First-principles data

Task: estimate the HSEsol result for Ag16PbMg8Si7Se32 (P-42m).
Answer: V/N 25 Å³ per atom